DFT results

Task: estimate the r²SCAN+rVV10 result for Hf2WO7 (space group P-1) (no spin).
Answer: density 9.09 g/cm³ and cohesive energy 7.37 eV/atom